Simulation summary

| Crystal | Symmetry | System | Theory | Static permittivity entered in the AMSET transport calculation | Effective polar optical phonon energy ħω_po [meV] |
|---|---|---|---|---|---|
| MoTe2 | R-3m, no. 166 | temperature: 600, carriers: electrons, doping: 19 | phonons at Γ and the response to a field (r2SCAN+rVV10) | 16.3 | 32 |
| CdZn2Te3 | Cc | temperature: 600, bands: hse06, carriers: holes, doping: 19 | phonons at Γ and the response to a field (r2SCAN) | 10.7 | 23 |
| antiperovskite BiSr3N | - | temperature: 900, bands: hse06, carriers: holes, doping: 19 | phonons at Γ and the response to a field (r2SCAN) | 29.4 | 29 |
| Zr7I6Br8 | R3, no. 146 | temperature: 900, bands: hse06, carriers: holes, doping: 19 | phonons at Γ and the response to a field (r2SCAN) | 9.8 | 28 |